Computed values

DFT (r2SCAN) run on monoclinic NaLa2TaO6 (#14), +2.4% equibiaxial strain in (100) (remark: doubtful) finished: hole mass (harmonic mean over directions) = 3.130 m_e
HSE06+D3 run on triclinic C5H9Br4Hg2NO2 (#1) finished: electron effective mass = 0.81 m_e
hybrid DFT (HSE06) run on BaCuZnGe2 (I-4m2) finished: density of states within about 0.2 eV of the Fermi level = 0.239 states/eV per atom, shear modulus (Hill average) = 45.79 GPa, Young's modulus (Hill average) = 110.5 GPa, elastic constant C11 = 118.8 GPa, elastic constant C12 = 31.18 GPa, elastic constant C13 = 39.64 GPa
MACE-MPA-0 (machine-learned potential) run on monoclinic CuMoSe3Te (#6) (remark: doubtful: it includes the strain energy of another functional's geometry) finished: formation energy = -0.2 eV/atom
DFT (r2SCAN) run on rhombohedral Ca2FeRh3 (#166) (remark: not the ground state) finished: density of states within about 0.4 eV of the Fermi level = 0.719 states/eV per atom, largest spin moment on one atom = 3.121 μB
DFT (PBEsol) run on cubic ScAgLi2 (#225), keeping the ScAgZn2 lattice finished: mean distance to the nearest neighbour = 2.751 Å, mean distance from the Li site to its 8 nearest neighbours = 2.751 Å
r2SCAN+D3(BJ) run on Hf2ZrSe6 (R-3) finished: formation energy = -1.6 eV/atom
hybrid DFT (HSE06) run on CuNCO (Pm) finished: onset of strong absorption (10 per μm) = 2.642 eV, reflectance at 589 nm = 21.48 %, refractive index at 589 nm = 2.727, extinction coefficient at 589 nm = 0.000, refractive index at 193 nm = 2.038, extinction coefficient at 193 nm = 1.608
M06 run on anti-ReO3 cuprous nitride finished: theoretical band gap = 1.9 eV [experiment: optical gap = 1.92 eV (anti-ReO3, UV-vis absorption)]
DFT (r2SCAN) run on C3NH5Cl, sheet finished: lowest optical phonon at the zone centre (negative if imaginary) = 15.66 cm⁻¹
DFT (r2SCAN) run on monoclinic ordered Cs0.5Rb0.5KPtTe2 (#5), +1% equibiaxial strain in (010) finished: theoretical band gap = 1.1 eV
hybrid DFT (HSE06) run on PtNiCu3Al5 (P4mm) finished: volume = 13 Å³/atom